Computed values

| Crystal | Symmetry | System | Functional | Remark | Result |
|---|---|---|---|---|---|
| CdO | - | thin (001)-oriented layer, approx. thickness 7 Å, Cu instead of the outermost Cd | revPBE | doubtful: a missing or small moment may come from starting with too little spin, or none | density of states N(E) averaged over approximately E_F ± 0.2 eV 0.997 states/eV per atom; largest local spin magnetic moment μ_spin 0.000 Bohr magnetons |
| PdAu | R-3m | (11-20) surface, 8.6 Å film | DFT (PBE) | - | density of states N(E) averaged over approximately E_F ± 0.2 eV 1.020 states/eV per atom |
| hexagonal close-packed Zr | - | (0001) slab, 10.2 Å thin film | DFT-LDA | - | density of states N(E) averaged over approximately E_F ± 0.2 eV 1.534 states/eV per atom |
| ZrNbS2Te2 | P2/m, no. 10 | - | DFT-LDA | - | density of states N(E) averaged over approximately E_F ± 0.2 eV 0.550 states/eV per atom |
| ordered W0.5Mo0.5N | Imm2, no. 44 | (100) slab, 4.3 Å thin film | DFT (PBEsol) | - | density of states N(E) averaged over approximately E_F ± 0.2 eV 0.658 states/eV per atom |
| ZrTiC | R3m | (11-20) surface, 6.4 Å film | DFT (PBEsol) | - | density of states N(E) averaged over approximately E_F ± 0.2 eV 1.020 states/eV per atom |
| MnP-type WP | Pnma | (001) surface, 9.3 Å film | DFT (PBEsol) | - | density of states N(E) averaged over approximately E_F ± 0.2 eV 0.545 states/eV per atom |
| NiCoSi2 | Pmn21, no. 31 | (010) slab, 10.3 Å thin film | r2SCAN meta-GGA | - | density of states N(E) averaged over approximately E_F ± 0.2 eV 0.640 states/eV per atom |
| ordered Ga0.5Al0.5Sb | Cm, no. 8 | (010) slab, 8.2 Å thin film | DFT (PBE) | - | density of states N(E) averaged over approximately E_F ± 0.2 eV 0.330 states/eV per atom |
| CrB-type ScSi | Cmcm | - | DFT (PBE) | - | density of states N(E) averaged over approximately E_F ± 0.2 eV 0.518 states/eV per atom; average v_F 4.301 10⁵ m/s |
| TiAl2 | Cmmm | - | RPBE | - | density of states N(E) averaged over approximately E_F ± 0.2 eV 0.447 states/eV per atom |
| B2 WTa | - | - | WC | - | density of states N(E) averaged over approximately E_F ± 0.2 eV 0.714 states/eV per atom; average v_F 6.909 10⁵ m/s |
| MgAlB4 | Immm | - | DFT (PBEsol) | - | density of states N(E) averaged over approximately E_F ± 0.2 eV 0.133 states/eV per atom |
| orthorhombic NiTiSi | Pnma, no. 62 | (001) slab, 13.9 Å thin film | DFT (PBEsol) | - | density of states N(E) averaged over approximately E_F ± 0.2 eV 0.694 states/eV per atom |
| AgCuIn4 | I422 | (100) surface, 10.2 Å film | r2SCAN meta-GGA | - | density of states N(E) averaged over approximately E_F ± 0.2 eV 0.413 states/eV per atom |
| Mn2Fe3 | - | (001) film, about 13 Å thick ({310} on the underlying cubic axes), with Ti for the outermost Mn | DFT (PBEsol) | doubtful | density of states N(E) averaged over approximately E_F ± 0.2 eV 1.114 states/eV per atom; spin polarisation near the Fermi level 31.61 %; largest local spin magnetic moment μ_spin 2.123 Bohr magnetons |